Calculated properties

Calculations on the etch step (*O)2SiF2 + HF(g) + NH3(g) → (*O)SiF3 + *OH + NH3(g) (HF breaking the Si-O back bond, with NH3 as the proton's relay; once the site has reacted with 1 HF) on a-SiO2 with 4.1 F atoms/nm² (cleavage of the 1.60 Å bond of the Si initially coordinated by F at 1.56 and 1.57 Å and O at 1.60 and 1.60 Å, cell area 1.45 nm²) with HSE06-D3(BJ)//r2SCAN+rVV10 (remark: r2SCAN+rVV10 missed its lab check on barriers; one patch of a glass that a learned potential made; one site of one small amorphous model; the surface is metastable, as it has a lower form) yield an activation barrier (from an intermediate) of 0.29 eV, a transition-state energy (relative to the separated reactants) of -0.94 eV, a reverse barrier (from an intermediate) of 0.46 eV and an overall barrier (largest rise from any state to a later one, desorption included) of 0.80 eV.
Calculations on the reaction Si-C + HBr → Si-Br + H-C of one molecule with one Si-C bond in amorphous SiOCN with 11% H (modelled as Si40O40N18C10H14) (at the bond with the lowest transition state found) with r2SCAN on r2SCAN+rVV10 geometries (remark: barely checked against measurements; the glass is a bond-switching model; probably about 0.2 eV too low, to judge by coupled cluster on molecules) yield an activation barrier (from the molecule's lowest state beside the bond) of 1.09 eV.
Calculations on the reaction BH2* → BH* + H* (decomposition of an adsorbed fragment; the group's H moves to a surface C atom that is bonded to its site) at two bonded surface atoms (C-BH2 and bare C) on otherwise H-covered diamond(110) (A_cell = 1.07 nm²) with HSE06-D3(BJ)//r2SCAN+rVV10 with a CCSD(T) cluster correction (remark: r2SCAN+rVV10 missed its lab check on barriers; other bonds change too; the surface rearranged as it relaxed) yield an activation barrier of 1.39 eV and a reverse barrier of 1.27 eV.
Calculations on the etch step (*N)3SiF + HF(g) + HF(g) → (*N)2SiF2 + *NH + HF(g) (HF breaking the Si-N back bond, with a second HF as the proton's relay) on amorphous Si3N4 surface terminated with 4.3 NH2 and 4.3 NH per nm² (cleavage of the 1.78 Å bond of the Si initially coordinated by F at 1.60 Å and N at 1.73, 1.76 and 1.78 Å, cell area 1.16 nm²) with HSE06-D3(BJ)//r2SCAN+rVV10 (remark: r2SCAN+rVV10 missed its lab check on barriers; a higher saddle may lie on the way; a proton is already shared or passed in the adsorbed state; its edge-sharing tetrahedra may be unusually reactive; one patch of a glass that a learned potential made; one site of one small amorphous model; the surface is metastable, as it has a lower form) yield an activation barrier (from the adsorbed state) of 0.95 eV.
Calculations on the reaction Ge-H* + SiH2Cl2 → Ge-Cl* + SiH3Cl (ligand's swap with surface hydrogen) on H-covered Ge(100)-(2×1) at 1 ML (one H per dimer atom) (in-plane supercell area 1.28 nm²) with ωB97M-V//r2SCAN+rVV10 with a CCSD(T) cluster correction (remark: not checked against measurements) yield an activation barrier (from the adsorbed state) of 1.64 eV, a transition-state energy (relative to the separated reactants) of 1.28 eV, a reverse barrier (from the adsorbed products) of 1.40 eV and an overall barrier (largest rise from any state to a later one, desorption included) of 1.64 eV.
With rev-vdW-DF2//r2SCAN+rVV10, we obtain for the reaction Te (adatom) + Si (top layer) → Te (top layer) + Si (adatom) (an adatom's exchange into the top layer) on adsorbate-free Si0.75Ge0.25(001)-(2×1) with its in-plane lattice constrained to that of Si (−1.0%) (in-plane supercell area 2.36 nm²) (remark: not checked against measurements; a bare dimer is flat rather than buckled in some state; one random arrangement of the alloy) an activation barrier (largest rise from a minimum to a saddle) of 1.76 eV and a reverse barrier (largest rise from a minimum to a saddle) of 1.01 eV.
Calculations on the reaction Si-Si + H2S → Si-SH + H-Si of one molecule with one Si-Si bond in a-Si:H with C_H = 10 at.% (simulation cell: H12Si108) (at one 2.39 Å bond selected for its low-energy transition state, attacked Si coordinated to 4 Si, leaving Si to 4 Si at 94°, 120° and 124° to that bond) with r2SCAN+rVV10 (remark: barely checked against measurements; a learned potential made the glass; other bonds change too; probably about 0.2 eV too low, to judge by coupled cluster on molecules) yield an activation barrier (from the molecule's lowest state beside the bond) of 0.79 eV.
With rev-vdW-DF2//r2SCAN+rVV10, we obtain for the reaction CH3* + H* → CH4(g) (recombinative desorption) at two bonded surface atoms (Ga-CH3 and N-H) on GaN(10-10), otherwise clean, with a single In in the closest top site of the same kind not bonded to the site (in-plane supercell area 1.32 nm²) (remark: r2SCAN+rVV10 missed its lab check on barriers) an activation barrier of 2.33 eV and a reverse barrier (from the adsorbed products) of 1.05 eV.
Calculations on the ligand transfer F* + SiHCl(CH3)2 → H* + SiFCl(CH3)2, which hands H to a top La atom (originally bonded to 9 F) on LaF3(0001) (1.33 nm² cell) with HSE06-D3(BJ)//r2SCAN+rVV10 (remark: r2SCAN+rVV10 missed its lab check on barriers; a higher saddle may lie on the way; a lower path may exist; the barrier may be largely the molecule's release from another site; the saddle covers only a later part of the step) yield an activation barrier (from the adsorbed state) of 1.05 eV, a transition-state energy (relative to the separated reactants) of 0.37 eV and an overall barrier (largest rise from any state to a later one, desorption included) of 1.64 eV.
Calculations on the ligand transfer Cl* + Zn(C2H5)2 → C2H5* + ZnCl(C2H5), which hands C2H5 to a top Ga atom (originally bonded to 3 N and 2 Cl) on GaN(0001) with 75 % Cl coverage relative to top-layer Ga (1.05 nm² slab cell) with r2SCAN+rVV10 (remark: this method missed its lab check on barriers; the polar slab has an unscreened field) yield an activation barrier (from the start of the path) of 0.82 eV, a transition-state energy (relative to the separated reactants) of 0.37 eV, a reverse barrier (from the adsorbed products) of 1.13 eV and an overall barrier (largest rise from any state to a later one, desorption included) of 0.82 eV.
Calculations on the etch step COF2(g) → COF (on 1 La and 1 O) + F (on 3 La), with the surface's La-O formed (COF2 breaking its C-F bond) on clean hexagonal La2O3(0001) (A_cell = 1.20 nm²) with HSE06-D3(BJ)//r2SCAN+rVV10 (remark: not checked against measurements; the path starts from an adduct; the saddle covers only a later part of the step) yield an activation barrier (from the adsorbed state) of 0.09 eV and a transition-state energy (relative to the separated reactants) of -1.95 eV.
Calculations on the reaction Ga-O + CH3OH → Ga-OCH3 + H-O of one molecule with one Ga-O bond in amorphous phase of InGaZnO4 (at the bond with the lowest-energy activated complex found) with rev-vdW-DF2 on r2SCAN+rVV10 geometries (remark: barely checked against measurements; a learned potential made the glass; probably about 0.2 eV too low, to judge by coupled cluster on molecules; the search is unsure in glasses with a metal; the molecule may have easier ways to react; includes the molecule's move from another atom, where it may react more easily) yield an activation barrier (from the molecule's lowest state beside the bond) of 0.15 eV.
With HSE06-D3(BJ)//r2SCAN+rVV10 with a ωB97M-V cluster correction, we obtain for the reaction GeCl3* + H* → GeCl2* + HCl(g) (elimination from an adsorbed fragment; the group's Cl leaves with the other site's H) at two bonded surface atoms (Si-GeCl3 and Si-H) on otherwise hydrogen-covered (110) surface of silicon (A_cell = 1.25 nm²) (remark: not checked against measurements; the saddle may be that of another motion) an activation barrier of 2.62 eV and a reverse barrier (from the adsorbed products) of 0.42 eV.
Calculations on the etch step *TaO + *Cl → TaOCl(g) (the Ta is an adatom, and takes Cl from the terrace) on Ta(110) at a terrace loading of 4.9 Cl/nm² (1.23 nm² slab cell) with RPBE//r2SCAN+rVV10 (remark: not checked against measurements; a higher saddle may lie on the way; its electronic state is in doubt; other bonds change too) yield an activation barrier of 0.18 eV.
Calculations on the reaction SiCl4 → SiCl3* + Cl* (dissociative adsorption) on bare α-Al2O3(0001) (A_cell = 1.37 nm²) with r2SCAN+rVV10 (remark: this method missed its lab check on barriers) yield an activation barrier (from the adsorbed state) of 0.74 eV, a transition-state energy (relative to the separated reactants) of 0.03 eV, a reverse barrier of 1.98 eV and an overall barrier (largest rise from any state to a later one) of 0.74 eV.
With HSE06-D3(BJ)//r2SCAN+rVV10, we obtain for the reaction H* + Cl* → HCl(g) (recombinative desorption) at neighbouring atoms of two dimers in one row (Ge-H and Sn-Cl) on Ge(001)-(2×1) with all other surface sites capped by H (in-plane supercell area 2.56 nm²) (remark: r2SCAN+rVV10 missed its lab check on barriers; no saddle was found) an activation barrier of 2.13 eV.